When an O atom (bonded to 1 Ga and 3 Zn; 2.74 Å from the defect) at interstitial H (charge -1; as H on metal; nearest metals Zn at 1.6 Å, Zn at 1.7 Å, Zn at 2.0 Å, Zn at 2.7 Å and Zn at 3.4 Å) in amorphous gallium zinc oxide with an atomic Ga:Zn ratio of 1:2 is calculated with HSE06 on r²SCAN geometries (remark: such values missed their lab check; a learned potential made the glass; usually not the lowest form at this charge), the ¹⁷O C_Q is -3.23 MHz.
When an O atom (bonded to 2 Ga and 1 Zn; 3.25 Å from the defect) at an O vacancy holding one H (charge -1; as H on metal; the missing O was bonded to 1 In, 2 Ga and 1 Zn; nearest metals Ga at 1.7 Å, Zn at 2.1 Å, In at 2.3 Å, Ga at 2.6 Å and Ga at 3.4 Å) in amorphous indium gallium zinc oxide with an atomic ratio of In:Ga:Zn = 1:4:1 is calculated with LAK on r²SCAN geometries (remark: such values missed their lab check; a learned potential made the glass; metals trap two of the electrons, and in HSE06 such forms are almost never as stable as charge +1; includes a lasting rearrangement of the glass; the sign means little, as η is near 1), the ¹⁷O C_Q is 3.58 MHz.
When an O atom (bonded to 1 In and 3 Zn; 3.56 Å from the defect) at an O vacancy holding one H (charge +1; as H on metal; the missing O was bonded to 4 Zn; nearest metals Zn at 1.9 Å, Zn at 1.9 Å, Zn at 2.0 Å, Zn at 2.5 Å and Zn at 3.5 Å) in amorphous indium zinc oxide with an atomic In:Zn ratio of 1:2 is calculated with LAK on r²SCAN geometries (remark: such values missed their lab check; a learned potential made the glass), the ¹⁷O C_Q is -1.38 MHz.
When an O atom (bonded to 4 In; 3.45 Å from the defect) at an O vacancy holding one H (charge +1; as H on metal; the missing O was bonded to 2 In and 1 Ga; nearest metals Ga at 1.7 Å, In at 2.1 Å, In at 2.3 Å, Ga at 3.4 Å and Ga at 3.5 Å) in amorphous indium gallium oxide with an atomic In:Ga ratio of 1:2 is calculated with LAK on r²SCAN geometries (remark: such values missed their lab check; a learned potential made the glass), the ¹⁷O C_Q is 4.54 MHz.
We ran r²SCAN on an O atom (bonded to 1 In and 2 Ga at 1.80 to 2.07 Å) in amorphous indium gallium oxide with an atomic In:Ga ratio of 1:5 (melt-quench model no. 8, without defects) (remark: such values missed their lab check; a learned potential made the glass) and found that its ¹⁷O C_Q is 4.97 MHz and its asymmetry parameter η of the electric field gradient tensor is 0.36.
When an O atom (bonded to 3 Ga; 3.34 Å from the defect) at interstitial H (charge -1; as H on metal; nearest metals Ga at 1.6 Å, In at 1.9 Å, Ga at 2.9 Å, In at 3.3 Å and Ga at 3.4 Å) in amorphous indium gallium zinc oxide with an atomic ratio of In:Ga:Zn = 2:3:1 is calculated with r²SCAN (remark: such values missed their lab check; a learned potential made the glass; usually not the lowest form at this charge; includes a lasting rearrangement of the glass), the ¹⁷O C_Q is 6.42 MHz and the asymmetry parameter η of the electric field gradient tensor is 0.12.
We ran r²SCAN on an O atom (bonded to 3 In and 1 Zn; 3.12 Å from the defect) at interstitial H (charge -1; as a hydroxyl; nearest metals Zn at 2.5 Å, Zn at 2.6 Å, In at 2.7 Å, In at 2.7 Å and In at 2.8 Å) in amorphous indium zinc oxide with an atomic In:Zn ratio of 5:1 (remark: such values missed their lab check; a learned potential made the glass; it may ionize in a larger cell; metals trap two of the electrons, and in HSE06 such forms are almost never as stable as charge +1) and found that its ¹⁷O C_Q is 2.53 MHz and its asymmetry parameter η of the electric field gradient tensor is 0.70.
When an O atom (bonded to 3 In and 1 Ga; 3.93 Å from the defect) at interstitial H (charge +1; as a hydroxyl; nearest metals In at 2.4 Å, In at 2.6 Å, Ga at 2.8 Å, In at 2.8 Å and In at 3.0 Å) in amorphous In-Ga oxide (In:Ga = 3:1) is calculated with LAK on r²SCAN geometries (remark: such values missed their lab check; a learned potential made the glass; includes a lasting rearrangement of the glass), the ¹⁷O C_Q is 1.74 MHz.
We ran HSE06 on r²SCAN geometries on an O atom (bonded to 2 In and 2 Zn; 2.99 Å from the defect) at an O vacancy holding one H (charge +1; as H on metal; the missing O was bonded to 2 Ga and 1 Zn; nearest metals Ga at 1.7 Å, Zn at 2.2 Å, Ga at 2.9 Å, Ga at 3.0 Å and Zn at 3.3 Å) in amorphous indium gallium zinc oxide with an atomic ratio of In:Ga:Zn = 1:2:1 (remark: such values missed their lab check; a learned potential made the glass; includes a lasting rearrangement of the glass; the sign means little, as η is near 1) and found that its ¹⁷O C_Q is 1.71 MHz.
When an O atom (bonded to 2 In, 1 Ga and 1 Zn; 2.72 Å from the defect) at two interstitial H from a split H2 (charge 0; as one H on metal and a hydroxyl; the metals nearest to either H are Zn at 1.7 Å, In at 2.1 Å, Zn at 2.5 Å, Zn at 2.5 Å and In at 2.7 Å) in InGaZnO$_4$ quenched into the amorphous state at 270 K ps⁻¹ is calculated with r²SCAN (remark: such values missed their lab check; a learned potential made the glass), the ¹⁷O C_Q is -1.50 MHz and the asymmetry parameter η of the electric field gradient tensor is 0.09.
When an O atom (neighbours Ga at 1.83 Å (which has 4 O), In at 2.08 Å (5 O), In at 2.23 Å (6 O); 2.41 Å from the defect) at an O vacancy holding one H (charge -1; as H on metal; the missing O was bonded to 2 In and 2 Ga; nearest metals Ga at 1.7 Å, Ga at 1.9 Å, In at 2.9 Å, In at 3.4 Å and In at 3.4 Å) in amorphous In-Ga-Zn oxide (In:Ga:Zn = 3:2:1) is calculated with r²SCAN (remark: such values missed their lab check; a learned potential made the glass; it may ionize in a larger cell; metals trap two of the electrons, and in HSE06 such forms are almost never as stable as charge +1; includes a lasting rearrangement of the glass), the ¹⁷O C_Q is 5.59 MHz and the asymmetry parameter η of the electric field gradient tensor is 0.33.
When an O atom (bonded to 3 Ga; to 2 Ga and 1 Zn without the defect; 3.33 Å from the defect) at an O vacancy with two H 2.7 and 4.2 Å away (charge +2; as one H on metal and a hydroxyl; the missing O was bonded to 3 Ga; the metals nearest to the vacant site are Ga at 2.0 Å, Ga at 2.1 Å, Ga at 2.4 Å, Ga at 2.8 Å and Ga at 3.4 Å) in amorphous Ga-Zn oxide (Ga:Zn = 5:1) is calculated with LAK on r²SCAN geometries (remark: such values missed their lab check; a learned potential made the glass), the ¹⁷O C_Q is 4.97 MHz.
When an O atom (bonded to 3 In and 1 Zn at 2.04 to 2.35 Å) in amorphous indium zinc oxide with an atomic In:Zn ratio of 2:1 (melt-quench model no. 6, without defects) is calculated with r²SCAN (remark: such values missed their lab check; a learned potential made the glass), the ¹⁷O C_Q is 2.05 MHz and the asymmetry parameter η of the electric field gradient tensor is 0.43.
When an O atom (bonded to 3 Ga; 3.00 Å from the defect) at an O vacancy with two H 3.4 and 5.8 Å away (charge +2; as one H on metal and a hydroxyl; the missing O was bonded to 2 Ga and 1 Zn; the metals nearest to the vacant site are Ga at 1.7 Å, Ga at 2.0 Å, Zn at 2.2 Å, Ga at 3.3 Å and Zn at 3.4 Å) in amorphous Ga-Zn oxide (Ga:Zn = 2:1) is calculated with LAK on r²SCAN geometries (remark: such values missed their lab check; a learned potential made the glass; includes a lasting rearrangement of the glass), the ¹⁷O C_Q is 4.21 MHz.
We ran r²SCAN on an O atom (bonded to 1 In and 2 Ga; 2.60 Å from the defect) at an O vacancy with one H 2.8 Å away (charge -1; as H on metal; the missing O was bonded to 3 In and 1 Ga; the metals nearest to the vacant site are Ga at 1.4 Å, In at 2.0 Å, In at 2.5 Å, In at 3.6 Å and Ga at 3.9 Å) in amorphous indium gallium zinc oxide with an atomic ratio of In:Ga:Zn = 3:1:1 (remark: such values missed their lab check; a learned potential made the glass; metals trap two of the electrons, and in HSE06 such forms are almost never as stable as charge +1) and found that its ¹⁷O C_Q is 6.19 MHz and its asymmetry parameter η of the electric field gradient tensor is 0.41.
We ran LAK on r²SCAN geometries on an O atom (bonded to 1 In, 1 Ga and 2 Zn; 2.51 Å from the defect) at an O vacancy holding one H (charge -1; as H on metal; the missing O was bonded to 1 In, 1 Ga and 1 Zn; nearest metals Zn at 1.5 Å, In at 2.1 Å, Ga at 2.5 Å, Zn at 3.3 Å and Zn at 3.4 Å) in amorphous indium gallium zinc oxide with an atomic ratio of In:Ga:Zn = 5:1:3 (remark: such values missed their lab check; a learned potential made the glass; it may ionize in a larger cell; metals trap two of the electrons, and in HSE06 such forms are almost never as stable as charge +1; the sign means little, as η is near 1) and found that its ¹⁷O C_Q is 1.52 MHz.